First-principles data

In2TaNbO8 (P2), -2.4% biaxial strain in the (010) plane / HSE06@PBE / theoretical smallest direct gap: 5.555 eV
cubic germanium tetrafluoride (I-43m), P = 1 GPa / HSE06+D3 / theoretical smallest direct gap: 8.323 eV / median energy of optical transitions: 16.22 eV
tetragonal tungsten oxytetrachloride (I4) / vdW-DF3-opt1 / theoretical smallest direct gap: 1.890 eV
triclinic C8H6BrN3O2 (P-1), (001) biaxial strain, ε = -1.2% / r2SCAN+D3(BJ) / theoretical smallest direct gap: 3.229 eV
orthorhombic BrCN (Pmmn) / HLE17 / theoretical smallest direct gap: 5.607 eV
monoclinic C2Cl6Se (P21/m), P = 3 GPa / LDA / theoretical smallest direct gap: 1.303 eV
triclinic C12H10Br2ZnN2O4 (P-1) / GW (G0W0 from r2SCAN) / theoretical smallest direct gap: 4.928 eV
tetragonal ordered Cd0.5Zn0.5Se0.25Te0.75 (P-4m2) / evGW0@PBEsol / theoretical smallest direct gap: 1.509 eV / median energy of optical transitions: 5.136 eV
rhombohedral S5SeTi3 (R3) / mBEEF / theoretical smallest direct gap: 0.644 eV
trigonal Al2Cd2Se3Te2 (P-3m1), (0001) biaxial strain, ε = +1.5% / r2SCAN+D3(BJ) / theoretical smallest direct gap: 1.482 eV
triclinic C8H12S4 (P-1), P = 3 GPa / HSE06+D3 / theoretical smallest direct gap: 2.618 eV
RuO4 (C2/c), +1% biaxial strain in the (001) plane / HSE06+D3 / theoretical smallest direct gap: 3.937 eV / ΔE vs. the undeformed cell: -0.085 meV atom⁻¹ / mean in-plane stress σ∥ (positive = tensile): 0.206 GPa